DFT results

[scalar-relativistic MP2] isolated neutral P–W atom pair, state: lowest found, energy reference: free atoms (remark: not checked against measurements; lacks spin-orbit coupling, which matters here): interaction potential at an internuclear distance of 0.9 Å = 192.4 eV, interaction potential at an internuclear distance of 1 Å = 120.2 eV, interaction potential at an internuclear distance of 1.2 Å = 48.27 eV, interaction potential at an internuclear distance of 1.3 Å = 29.96 eV, interaction potential at an internuclear distance of 1.4 Å = 17.79 eV, interaction potential at an internuclear distance of 1.5 Å = 9.264 eV
[HSE06 ΔSCF] HfO2/SiO2 on Si0.75Ge0.25(001) pseudomorphically strained to Si, mean line of the regular Si atoms inside the Si0.75Ge0.25 in a stack (remark: one small model of the interface; the alloy is an ordered stand-in): Si 2p binding energy relative to the Si0.75Ge0.25 VBM, calibrated to one measured peak = 99.41 eV
[r²SCAN+rVV10//rev-vdW-DF2] reaction Al(N(CH3)2)(C2H5)* → Al(N(CH3)2)* + C2H5* on Al-terminated γ-TiAl(110) (remark: this method puts whole depositions too far uphill; the slab's lower magnetic state isn't used): ΔE_rxn (species adsorbed separately) = 0.92 eV
[ωB97M-V/SMD//B3LYP-D4 with no outer waters] [Cu(NH2OH)(OH)(H2O)3]+ in aqueous media, square pyramidal, doublet, ligand bound by 1 amine N, protonated at O on N; ligand, in any protonation state: hydroxylamine: E_HOMO = -9.994 eV, LUMO energy level (E_LUMO, potentially a diffuse state) = -0.449 eV, continuum-model energy of solvation = -356.1 kJ/mol, dipole moment in the center-of-mass frame = 12.48 D
[HSE06 ΔSCF on r²SCAN+rVV10 geometries] gaseous chlorodimethylaluminium dimer ([AlMe2Cl]2), Al atom (bonded to 2 C and 2 Cl; one of 2 alike), single molecule in vacuum (remark: its lab check passed, but lacked some of these elements; its calibration, in a metal, may not carry over): Al 2p3/2 ionization potential (IP, relative to vacuum, aligned to one experimental line) = 80.03 eV
[rev-vdW-DF2//r²SCAN+rVV10] fluorinated monoclinic ZrO2(-111), with 18.0 F per nm², etch step *ZrF4 + *O + HF(g) + HF(g) → *ZrF4-F + *O-H + HF(g) (HF splitting its H-F bond over ZrF4 and O, with a second HF as the proton's relay), at a site with one Zr that starts bonded to O at 1.97, O at 1.99, O at 2.24, F at 2.02, F at 2.07, F at 2.16 and F at 2.36 Å, 1.33 nm² cell (remark: not checked against measurements; the surface is metastable, as it has a lower form): activation barrier relative to the adsorbed reactants = 1.20 eV, TS energy relative to isolated reactants = 0.10 eV, activation energy of the reverse reaction starting from the adsorbed products = 0.01 eV, overall activation energy (maximum energy rise from any state to any later state, desorption included) = 1.66 eV
[RPBE on rescaled r²SCAN geometries] zirconium(III) nitride in Fm-3m, No. 225, C_{i} center, most stable site, C takes a site of N and pushes that atom out, C next to 1 N, host N displaced off the lattice sites, C taken from CH4 with release of H2 (remark: not checked against measurements): solution energy without ZPE correction = 5.34 eV, solution energy including r2SCAN zero-point energy = 4.81 eV
[PBEsol] a 6-atom Sb cluster on α-cristobalite SiO2(101) with 4.9 single silanols per nm², unreacted with the surface (remark: the same calculation in r2SCAN+rVV10 missed its lab check; the flat form isn't level): energy of the heaped or upright form less the flat-lying form = -2.00 eV
[TASK on r²SCAN geometries] cubic diamond (Fd-3m) with 0.781% substitution of C by N (dopant density 1.4×10²¹ cm⁻³), neutral dopants in a periodic supercell, lattice constants fixed at the undoped r2SCAN values, 3m site symmetry, without SOC (remark: not checked against measurements): calculated mean energy of the majority-spin N p level in the gap (above the valence band edge) = 2.19 eV, calculated bottom of the majority-spin N p level in the gap (above the valence band edge) = 2.00 eV, calculated top of the majority-spin N p level in the gap (above the valence band edge) = 2.35 eV, occupancy of the majority-spin N p level in the band gap = 100 %, share on N of the majority-spin N p level in the gap = 26 %
[ωB97M-V//ωB97X-D3(BJ)] gas-phase dissociation Al(NMe2)3 → Al(NMe2)2 + NMe2 (remark: not checked against measurements): bond dissociation energy at 0 K = 4.08 eV
[CCSD(T)//ωB97X-D3(BJ)] loss of H⁻ from (CH2SiH3)2 on gas-phase electron attachment to leave neutral SiH3CH2CH2SiH2, parent molecule: 1,4-disilabutane (remark: not checked against measurements): minimum energy thermochemically required for the reaction at 0 K = 3.20 eV
[r²SCAN+rVV10] F-terminated Si0.5Ge0.5(100)-(2×1) surface with one F per dimer atom, etch step (*Ge)SiF3 + *Ge-F → *Ge + *Ge + SiF4(g) (SiF4 leaving, with a neighbour's F; once the site has reacted with 2 F2), initial bond lengths at one Si site: Si–F 1.56, 1.59, 1.59 Å, Si–Ge 2.36 Å, cell area 1.22 nm² (remark: this method missed its lab check on barriers; one random arrangement of the alloy): activation barrier = 0.60 eV, activation energy of the reverse reaction, measured from the adsorbed products = 1.32 eV
[rev-vdW-DF2//r²SCAN+rVV10] clean ruthenium (0001) surface, reaction [C2H5O]* + MoO2Cl2 → Cl* + [C2H5O]MoO2Cl* at a full inhibitor layer of ethanol (bound by EtOH → C2H5O* + ½ H2; 5.7 per nm²), less one molecule per cell,, slab cell with a surface area of 1.57 nm² (remark: not checked against measurements): reaction energy before product desorption, relative to the separated reactants = -2.02 eV, overall energy change of reaction from isolated reactants to isolated products = -0.40 eV
[LAK on r²SCAN geometries] InGaZnO4 in a low-density amorphous state at 4.75 g/cm³, In atom (bonded to 6 O at 2.05 to 2.42 Å), undefected host, quenched structure no. 6 (remark: such values missed their lab check, which had only other elements; a learned potential made the glass): ¹¹⁵In NQCC (C_Q) = 358 MHz
[r²SCAN] rhodium aluminide in Pm-3m, No. 221, isolated 3.13 nm thick (100) slab, atomic layers: 21, termination: Al on both faces (remark: not checked against measurements; magnetic here, unlike the bulk, perhaps spuriously): energy per atom relative to the bulk crystal at 0 K (excess atoms referenced to Al metal) = 0.088 eV per atom, excess energy per unit nominal surface area at 0 K with metallic aluminum as the reference for surplus atoms = 1.68 J m⁻²
[transition-state theory on HSE06-D3(BJ)//r²SCAN+rVV10] hydroxylated monoclinic HfO2(001) with 7.6 bridging OH/nm², reaction O-Hf(NEtMe)3* + H2O → O-Hf(NEtMe)2(OH)* + HNEtMe (co-reactant's ligand exchange; following O-H* + Hf(NEtMe)4 → O-Hf(NEtMe)3* + HNEtMe; the grafted Hf is bonded to two O and one OH of the surface), lateral cell area of 1.06 nm² (remark: r2SCAN+rVV10 missed its lab check on barriers; a higher saddle may lie on the way; the barrier may be largely the molecule's release from another site): decadic logarithm of the rate per available site in 1/s, from the gas phase over the barrier, at 1 Torr and 200 °C = 1.7, decadic logarithm of the rate per available site in 1/s, from the gas phase over the barrier, at 1 Torr and 300 °C = 1.7, decadic logarithm of the rate per available site in 1/s, from the gas phase over the barrier, at 1 Torr and 400 °C = 1.8, log10(k/s⁻¹) from the adsorbed state at 100 °C = 1.5, log10(k/s⁻¹) from the adsorbed state at 200 °C = 3.9, log10(k/s⁻¹) from the adsorbed state at 300 °C = 5.5